Computed values

ZrLi2Cs2Se4 (C222), neutral Cs vacancy, supercell size: 36 atoms, reference: pure elements by SevenNet-l3i5 (machine-learned potential) → formation energy 2.44 eV
Mo2WSn2S10 (P1), neutral S vacancy (site 3 of 6), supercell size: 30 atoms, reference: pure elements by DFT-LDA (remark: doubtful: it includes the strain energy of another functional's geometry) → formation energy 1.65 eV